{"compound": "zero-bias MIM junction of FE ZrO₂(001) (Pca2_1) with Mo(110) on both sides", "system": "8 cation planes thick, bcc Mo strained to fit the film, abrupt single-domain model, polarization counted from cubic fluorite, with 1/2 O removed for each outermost cation at its top interface, at the top electrode", "method": "TASK on r2SCAN+rVV10 geometries", "remark": "the same calculation in r2SCAN+rVV10 missed its lab check; includes any change in the interface's bonding", "change in electron Schottky barrier height on polarization reversal (P away from minus toward the electrode) [eV]": 0.35}
{"compound": "zero-bias MIM junction of FE Hf₀.₅Zr₀.₅O₂(001) (Pca2_1) with Mo(110) on both sides", "system": "8 cation planes thick, ordered alloy, bcc Mo strained to fit the film, abrupt single-domain model, polarization counted from cubic fluorite, with 1/2 N added for each outermost cation at its top interface, at the bottom electrode", "method": "LDA on r2SCAN+rVV10 geometries", "remark": "the same calculation in r2SCAN+rVV10 missed its lab check; includes any change in the interface's bonding", "change in electron Schottky barrier height on polarization reversal (P away from minus toward the electrode) [eV]": -0.03}
{"compound": "wurtzite AlN(0001) thin-film capacitor with its top and bottom Pt(111) electrodes shorted together", "system": "8 cation planes thick, fcc Pt strained to fit the film, abrupt single-domain model, with 1 N removed and 1 O added for each outermost cation at its top interface, at the top electrode", "method": "RPBE on r2SCAN+rVV10 geometries", "remark": "the same calculation in r2SCAN+rVV10 missed its lab check; an electrode reconstructed; includes any change in the interface's bonding", "change in electron Schottky barrier height on polarization reversal (P away from minus toward the electrode) [eV]": 1.85}
{"compound": "polar Pca2_1 HfO₂(001) slab between the Ti faces of two TiN(111) electrodes shorted together", "system": "8 cation planes thick, rock-salt TiN strained to fit the film, abrupt single-domain model, polarization counted from cubic fluorite, with 1/2 O removed for each outermost cation at its top interface, at the top electrode", "method": "r2SCAN+rVV10", "remark": "this method missed its lab check; electrons in the film probably pin an interface's barrier; includes any change in the interface's bonding", "change in electron Schottky barrier height on polarization reversal (P away from minus toward the electrode) [eV]": 0.90}